{"compound": "AlTaO4", "space_group": "C2/m", "system": "V_Al^×, 36-atom simulation cell", "method": "DFT-LDA", "total spin moment m_s of the cell [μB]": 3, "highest spin moment of any atom [μB]": 0.707}
{"compound": "InGaAlN3", "space_group": "Cm", "system": "Cd_In (site 2 of 2), 1/6 substitution", "method": "DFT (PBE)", "total spin moment m_s of the cell [μB]": 0.944, "highest spin moment of any atom [μB]": 0.205}